Simulation summary

| Crystal | Case | Functional | Remark | Result |
|---|---|---|---|---|
| LuCl⁻ + Cl dissociation channel of electron attachment to an isolated LuCl2 molecule | - | PBE0-D3(BJ)//ωB97X-D3(BJ) | not checked against measurements | thermodynamic threshold (T = 0 K) 4.11 eV |
| gaseous BMe3(NMe3) | name: trimethyl(trimethylamine)boron | PBE0-D3(BJ)//ωB97X-D3(BJ) | not checked against measurements | ionization energy without geometry relaxation 9.11 eV; adiabatic ionization energy (AIE) 8.00 eV |
| H-covered Si(100)-p(2×1) with all dimers doubly occupied (one H per dimer Si) | Cl atom (in BCl2; bonded to B; one of 2 alike) of the adsorbed product of the step Si-H* + BCl3 → Si-BCl2* + HCl, adsorbed at a surface density of 0.85 × 10¹⁴ per cm² | HSE06 ΔSCF on r2SCAN+rVV10 geometries | its lab check passed, but had no case like this; the product may have lower forms | EB(Cl 2p3/2) (adsorbate-free surface E_vac = 0, calibrated to one experimental line) 204.74 eV |
| outward diffusion of N at the Mo(110) surface | the most weakly bound atom of an adsorbed layer of 5.3 N atoms/nm² (3 per cell), with the others left on the surface, from its most stable site up to 2.15 Å deep to that on the surface | rev-vdW-DF2 | not checked against measurements | overall ΔE‡ (no ZPE correction) 0.79 eV; ZPE correction to the activation energy -0.04 eV; frequency factor at 300 °C 9.1e+12 s⁻¹ |